## Hf2WSiC4 [P3m1], at a pressure of 6 GPa
DFT-PBEsol results
average volume per atom: 13.1 Å^3/atom

## ZnSnN2 [P-6m2]
PBE+D3(BJ) results
electronic density of states near the Fermi level (within about 0.2 eV): 0.265 states/eV per atom